{"compound": "an O vacancy with added F near the interface of GeO2 on Ge(001)", "system": "0.4 Å into the amorphous GeO2 from interface 1", "method": "HISS", "remark": "one site in one model; not checked against measurements", "energy gain on capture of a free F atom (positive if bound) without change of the charge state +1 [eV]": 5.12, "energy gain on capture of a free F atom (positive if bound) without change of the charge state 0 [eV]": 4.03, "energy gain on capture of a free F atom (positive if bound) without change of the charge state -1 [eV]": 4.70, "binding energy E_b with respect to a free F atom (E_F at the Ge VBM, E_b > 0 if bound) [eV]": 4.91, "F binding energy with respect to the isolated atom, Fermi energy at the centre of the Ge band gap (positive if binding is favourable) [eV]": 4.45, "binding energy E_b with respect to a free F atom (E_F at the Ge CBM, E_b > 0 if bound) [eV]": 4.23}
{"compound": "amorphous In-Ga-Zn oxide (In:Ga:Zn = 2:1:2)", "system": "Zn atom (bonded to 4 O; 3.76 Å from the defect) at interstitial H (charge +1; as a hydroxyl; nearest metals Zn at 2.5 Å, Ga at 2.5 Å, Zn at 2.5 Å, In at 2.7 Å and In at 2.7 Å)", "method": "r2SCAN", "remark": "not checked against measurements; a learned potential made the glass; includes a lasting rearrangement of the glass; without the cell's charged background, about 0.2 eV higher per unit of positive charge; with the core hole its sign may differ", "Zn 1s binding energy shift without final-state effects, relative to the Zn average in the defect-free film [eV]": 0.02, "Zn 1s binding energy shift without final-state effects, relative to the same atom in the absence of the defect [eV]": -0.10}
{"compound": "monoclinic HfO2", "space_group": "P21/c, No. 14", "system": "W-for-Hf substitution neighboring an Y-for-Hf substitution, charge -1, spin 1, about C1 symmetry, nucleus: Hf with 7 O at 2.04 to 2.24 Å, 3.4 Å from the atom with the most spin", "method": "HSE06", "net unpaired spin inside the atomic Voronoi polyhedron [electrons]": 0.006, "d-orbital spin population in the atom's PAW sphere [electrons]": 0.005}
{"compound": "first transition state of In-O bond breaking in the aqueous etching of In2O3 by H2SO4 (modeled with the In(OH)2(H2O)-OIn(OH)2(H2O) cluster)", "system": "3 further explicit waters, etchant at 1 mol/L, its parts already together, a path on which the metal first binds the new group; at this point: In-O forms", "method": "ωB97M-V/SMD//B3LYP-D4", "Wiberg bond index (WBI) for the incipient In–O bond": 0.13}
{"compound": "(2×1) Si(100) with one hydrogen atom chemisorbed on each atom of the surface dimers", "system": "etch step (*Si)2(*SiH)Si• + XeF2(g) → (*Si)2(*SiH)SiF + XeF(g) (the dangling bond taking F from XeF2), supercell cross-section 1.18 nm²", "method": "HSE06-D3(BJ)//r2SCAN+rVV10 with a ωB97M-V cluster correction", "remark": "not checked against measurements; other bonds change too", "ΣE(isolated products) − ΣE(isolated reactants) [eV]": -3.53, "energy of the adsorbed products relative to the separated reactants [eV]": -6.75, "desorption energy of the gas-phase product [eV]": 3.22}
{"compound": "bare GaN(10-10) surface", "system": "ordered monolayer of the alcohol C18H38O (R-OH → RO* + H*, R = octadecyl, H* on a surface anion), 4.06 × 10¹⁴ molecules/cm², 2 per cell", "method": "BEEF-vdW on rev-vdW-DF2 geometries", "remark": "this kind of calculation missed its lab check; such changes were mostly too negative", "vacuum level shift ΔE_vac on coating, excluding band bending [eV]": -0.22}
{"compound": "P-decorated Σ19 (331)[1-10] symmetric tilt GB in face-centred cubic Cu", "system": "Cu-site substitution, solute areal density 3.59 nm⁻²", "method": "LAK + Landauer transport", "remark": "the same calculation in r2SCAN missed its lab check on pure metals' clean boundaries; may not be converged", "ΔRA relative to the clean boundary [fΩ m²]": 0.213, "AR [fΩ m²]": 0.477, "average electron reflection coefficient [%]": 35.5, "conductance per area from the Landauer formula [×10¹⁵ S/m²]": 0.7447}
{"compound": "low-cristobalite SiO2 (101) facet terminated by single silanols at 4.9/nm²", "system": "O atom (in H3O2Si; bonded to H and O; accepting an H bond from O, donating an H bond to O) of the adsorbed product of the step O-SiH3* + H2O2 → O-SiH2(OOH)* + H2 (earlier: SiH3(NiPr2) binds at O-H and loses NiPr2 as HNiPr2), adsorbed at a surface density of 0.61 × 10¹⁴ per cm²", "method": "r2SCAN+rVV10", "remark": "the product may have lower forms", "oxygen–hydrogen bond length [Å]": 0.98, "bond distance R(O–O) [Å]": 1.47, "H···A contact length of the accepted hydrogen bond (D = O) [Å]": 1.90, "H···O distance of the donated hydrogen bond [Å]": 1.83, "perpendicular height above the outermost heavy atom of the adsorbate-free substrate [Å]": 1.4}
{"compound": "amorphous Ga2O3", "system": "H atom (neighbours Ga at 1.56 Å (which has 3 O), Ga at 2.17 Å (5 O); nearest O at 2.47 and 2.60 Å) at an O vacancy holding one H (charge 0; as H on metal; the missing O was bonded to 4 Ga; nearest metals Ga at 1.7 Å, Ga at 2.2 Å, Ga at 2.2 Å, Ga at 2.3 Å and Ga at 3.4 Å)", "method": "r2SCAN", "remark": "a learned potential made the glass; this form is never the stable one in HSE06", "spin-up minus spin-down s-electron count in the atomic PAW sphere [electrons]": 0.010}
{"compound": "bond cleavage in Si3H8* giving SiH3SiH2SiH2* + H* on Si-terminated C54-TiSi2(111) after preadsorption of 5.9 I atoms nm⁻²", "system": "cell cross-section 1.36 nm^2", "method": "r2SCAN+rVV10//rev-vdW-DF2", "remark": "the same calculation in rev-vdW-DF2 missed its lab check on clean surfaces' barriers; the layer has a lower arrangement that the search missed; the layer rearranges into a higher form than its reference, and a lower one may exist; any barrier to entering the layer is left out", "apparent activation energy relative to the gas-phase reactant [eV]": 0.20}
{"compound": "breaking of the In-O bond in a cluster model of In2O3, InF2(H2O)-OIn(OH)2(H2O), on reaction with H3PO4 in the aqueous phase", "system": "3 additional explicit waters, etchant concentration 1 mol/L, via initial coordination of the entering group to the metal", "method": "LC-ωPBE-D3(BJ)/SMD//B3LYP-D4", "remark": "this method missed its lab check; includes the metal's uptake of water; the metal may hold too few waters; forms with a further bridge, which can be much lower, were left out", "Gibbs energy change ΔG for forming the prereaction complex from the separated reactants at 25 °C [kJ/mol]": -99.3, "Gibbs energy of activation Δ‡G for TS1 measured from the isolated reactants (formation of the In-O bond, 25 °C) [kJ/mol]": -83.7, "ΔG(separated reactants → intermediate) at 25 °C, with the bond still intact and a new ligand other than water on the metal [kJ/mol]": -116.4, "ΔG‡ of the second TS (In–O scission with H transfer, 25 °C) measured from the separated reactants [kJ/mol]": -84.1, "Gibbs free energy of the product complex relative to the separated reactants at 25 °C [kJ/mol]": -92.5}
{"compound": "rutile SnO2", "system": "Er-for-Sn substitution", "method": "DD-RSH-CAM", "remark": "the carriers may be the host's own; a charge may not be stable; the host's gap may be too wide; this method missed its lab check; 4f levels left out", "(1+/0) charge transition level above the VBM [eV]": 1.47, "donor ionization energy (1+/0) [eV]": 2.67}
{"compound": "gallium zinc oxide (amorphous, 2 Ga per 1 Zn)", "system": "O atom (of those within 4 Å) whose 1s level changes most at an O vacancy (charge +2)", "method": "LAK with a full core hole on r2SCAN geometries", "remark": "such values missed their lab check; a learned potential made the glass; some sites include a lasting rearrangement of the glass", "1σ(ΔE_centroid) for O K-edge absorption over 34 sites [eV]": 0.32, "site-averaged oxygen K-edge X-ray absorption centroid shift (14 sites bonded to 2 gallium and 1 zinc atoms, each referenced to the same atom without the defect) [eV]": -0.09, "site-averaged oxygen K-edge X-ray absorption centroid shift (3 sites bonded to 2 gallium and 2 zinc atoms, each referenced to the same atom without the defect) [eV]": -0.12, "average defect-induced shift in the spectral centroid of the O K edge, same atom with and without the defect, for the 9 absorbing sites bonded to 3 Ga [eV]": -0.27, "site-averaged oxygen K-edge X-ray absorption centroid shift (3 sites bonded to 3 gallium and 1 zinc atoms, each referenced to the same atom without the defect) [eV]": 0.05, "site-averaged oxygen K-edge X-ray absorption centroid shift (3 sites bonded to 1 gallium and 3 zinc atoms, each referenced to the same atom without the defect) [eV]": -0.49}
{"compound": "antipolar orthorhombic (Pbca) ZrO2 with S on 6.25% of the anion sites", "system": "stress-free, Zr32O60S4 cell", "method": "r2SCAN+rVV10", "remark": "not checked against measurements", "energy above the polar orthorhombic phase (Pca2_1) [meV per formula unit]": -26.7}
{"compound": "CH3OH* → CH3* + OH* on PF3-precovered Rh(111) (3.0 PF3/nm²)", "system": "cell cross-section 1.01 nm^2", "method": "harmonic transition-state theory on rev-vdW-DF2", "remark": "this method missed its lab check on clean surfaces' barriers", "log10(k_f/s⁻¹) at 200 °C": -5.3, "log10(k_f/s⁻¹) at 300 °C": -2.0, "log10(k_f/s⁻¹) at 400 °C": 0.2, "log₁₀(k_−1/s⁻¹), reverse step, per site with θ = 1 for each reacting adsorbate, T = 300 °C": -3.7, "decadic logarithm of the reactive sticking coefficient at 300 °C in the absence of blocking by the layer": -12.0}
{"compound": "monoclinic ZrO2", "system": "Te-for-O substitution, charge -1, spin 1/2, on the O site with 3 Zr at a mean 2.09 Å, about C1 symmetry, nucleus: Zr with 7 O at 2.06 to 2.26 Å, 3.22 Å from the atom with the most spin", "method": "HSE06", "remark": "hardly checked against measurements for such a metal; the orbital term is left out, and may be large; the isotropic part lacks core polarization", "⁹¹Zr dipolar hyperfine term T (A∥ = a_iso + 2T) [MHz]": -0.96}
{"compound": "4H-SiC(0001) surface with each topmost Si atom terminated by one H atom", "system": "etch step (*C)SiF3 + HF(g) + H2O(g) → *CH + H2O(g) + SiF4(g) (HF breaking the last Si-C back bond, with H2O as the proton's relay; once the site has reacted with 2 HF), supercell cross-section 0.98 nm²", "method": "r2SCAN+rVV10", "remark": "on the hexagonally stacked one of this polytype's two terraces", "ZPE correction to the coadsorption energy of both molecules before reaction [eV]": 0.15}
{"compound": "cubic CaF2", "space_group": "Fm-3m, No. 225", "system": "O-for-F substitution neighboring the F vacancy, charge-state-specific ground-state geometry", "method": "DD-r2SCAN", "remark": "not checked against measurements", "acceptor ionization energy (0/1-) [eV]": 10.62, "∂(ε(0/-1) − E_VBM)/∂P [meV/GPa]": 30, "pressure coefficient of the (0/-1) transition level relative to the conduction band, as depth below the CBM [meV/GPa]": 41}
{"compound": "gallium zinc oxide (amorphous, 1 Ga per 5 Zn)", "system": "O atom (bonded to 2 Ga and 2 Zn; 3.89 Å from the defect) at interstitial H (charge +1; as a hydroxyl; nearest metals Zn at 2.3 Å, Zn at 2.4 Å, Zn at 2.4 Å, Ga at 2.6 Å and Zn at 3.1 Å)", "method": "LAK on r2SCAN geometries", "remark": "such values missed their lab check; a learned potential made the glass; includes a lasting rearrangement of the glass", "electric quadrupole coupling constant C_Q of the O-17 nucleus [MHz]": 3.03}
{"compound": "gas-phase reaction CH3CH2NCH2 → C2H4 + CH2NH", "method": "optB88-vdW//PBE0-D3(BJ)", "remark": "not checked against measurements", "molar enthalpy of reaction at 298 K [kJ/mol]": 91.0}
{"compound": "the reaction Si3H8* + I* → SiH3SiH2SiH2* + HI* on Si-terminated Mo3Si(110) precovered with 5.9 I per nm²", "system": "1.35 nm² cell", "method": "harmonic transition-state theory on RPBE//rev-vdW-DF2", "remark": "the layer rearranges into a higher form than its reference, and a lower one may exist", "log₁₀(k_−1/s⁻¹), reverse step, per site with θ = 1 for each reacting adsorbate, T = 300 °C": -6.0}
{"compound": "cubic ordered Ga0.25Al0.75P", "space_group": "P-43m, No. 215", "system": "interstitial As atom, ordered alloy", "method": "r2SCAN", "remark": "the guest may have taken a host atom's site", "As–P nearest-neighbour bond length for charge +4 [Å]": 2.37}
{"compound": "bare tetragonal SrTiO3(001), SrO-ended", "system": "ordered monolayer of the sulfonic acid C6H6O3S (R-SO3H → RSO3* + H*, R = phenyl, H* on a surface anion), 3.3 × 10¹⁴ molecules/cm², 1 per cell", "method": "rev-vdW-DF2", "remark": "this kind of calculation missed its lab check", "adlayer thickness from the outermost atom of the uncoated surface to that of the adsorbates, disregarding hydrogen [Å]": 6.9}
{"compound": "O out-diffusion at the Co/Si-terminated CoSi2(110) surface", "system": "9.9 O/nm² adlayer (8 per cell), initial state: weakest-bound atom at its most stable site up to 2.15 Å deep, final state: at its most stable surface site, others adsorbed throughout", "method": "RPBE on rescaled rev-vdW-DF2 geometries", "remark": "not checked against measurements; metastable, as a structure with a displaced host atom lies lower; a lower minimum on the inner side makes the barrier from there higher; the saddle leads to a state with a displaced host atom; not the effective barrier, as the route passes a lower minimum that would trap the atom", "E_TS − E_IS without zero-point energy [eV]": 0.89}